| Crystal | Symmetry | System | Theory | Remark | ⁸⁹Y Fermi contact coupling a_iso [MHz] | Anisotropic ⁸⁹Y hyperfine parameter b (A∥ = a + 2b) [MHz] |
|---|---|---|---|---|---|---|
| cubic yttrium(III) oxide | - | Al_Y defect, charge -1, spin 1/2, on the Y site with 6 O at a mean 2.28 Å, about C1 symmetry, nucleus: Y with 6 O at 2.22 to 2.47 Å, 3.77 Å from the atom with the most spin | DD-PBE0 on HSE06 geometries | hardly checked against measurements for such a metal; the orbital term is left out, and may be large; the isotropic part lacks core polarization | -49.5 | -4.37 |
| hafnium orthosilicate (HfSiO4) | I4_1/amd | Y_Hf–P_Si center, charge -1, spin 1/2, about C1 symmetry, nucleus: Y with 8 O at 2.22 to 2.41 Å, part of the defect, 3.79 Å from the atom with the most spin | DD-PBE0 on HSE06 geometries | this charge is never the stable one; the isotropic part lacks core polarization | -1.00 | -0.10 |
| polar orthorhombic hafnium dioxide | Pca2_1 | Y_Hf defect, charge +1, spin 1, about C1 symmetry, nucleus: Y with 7 O at 2.14 to 2.41 Å, part of the defect, 4.63 Å from the atom with the most spin | PBEsol on HSE06 geometries | a lower, rearranged state exists; the defect's images may have set the spin's place; the electron may be partly the host's own; the isotropic part lacks core polarization | -0.40 | -0.65 |
| monoclinic zirconium oxide | - | Y_Zr–Ge_Zr center, charge 0, spin 1/2, about C1 symmetry, nucleus: Y with 7 O at 2.16 to 2.59 Å, part of the defect, 4.55 Å from the atom with the most spin | DD-PBE0 on HSE06 geometries | a lower, rearranged state exists; the isotropic part lacks core polarization | -5.67 | -1.40 |